Computed values

Crystal & System & Theory & Remark & net spin moment of the cell at charge -1 [Bohr magnetons] & min. O-C distance across vacancy (charge state -1) [Å] & Highest Hirshfeld atomic spin density, on C, q = -1 [Bohr magnetons] \\
\hline
silicon vacancy near the interface of SiO$_2$ with the two polar faces of 4H-SiC in model 3 & 0.6 Å into 4H-SiC from interface 1, the Si face (0001) against SiO$_2$, site bonded to 3 C + 1 O & HSE06 & one site in one model & 1 & 2.79 & 0.56 \\